Computed values

We ran the RPA on a reaction (on r2SCAN's orbitals) on MgMnF6 in R-3, #148 (reaction: cathode_Li) and found that its average potential for lithium uptake down to 1.5 V in the random phase approximation is 3.34 V.

We ran the RPA on a reaction (on r2SCAN's orbitals, with some energies from r2SCAN+U) on NiTeO3 in Pnma, #62 (remark: from its rivals) and found that its average potential for lithium uptake down to 1.5 V in the random phase approximation is 2.04 V.

We ran the RPA on a reaction (on r2SCAN's orbitals, with some energies from r2SCAN+U) on Ni3(PO4)2 in Cmce, #64 (remark: from its rivals) and found that its average potential for lithium uptake down to 1.5 V in the random phase approximation is 2.94 V.

We ran the RPA on a reaction (on r2SCAN's orbitals, with some energies from r2SCAN) on PbScF7 in P-1, #2 (reaction: cathode_Li) (remark: from its rivals) and found that its average potential for lithium uptake down to 1.5 V in the random phase approximation is 4.01 V.

We ran the RPA on a reaction (on r2SCAN's orbitals) on Fe2MoO4 in C2/m, #12 and found that its average potential for lithium uptake down to 1.5 V in the random phase approximation is 2.08 V.